rev-vdW-DF2 run on pristine W(110), ordered monolayer of the alkyne C6H10 (R-C≡CH → RCC* + ½ H2, R = butyl), molecules packed at 4.72 per nm², 1 to a cell (remark: not checked against measurements) finished: reaction energy per molecule (from the uncoated surface and the gas, negative if favourable) = -3.93 eV, reaction energy per area (from the uncoated surface and the gas, negative if favourable) = -18.5 eV/nm², work function of the uncoated surface = 5.09 eV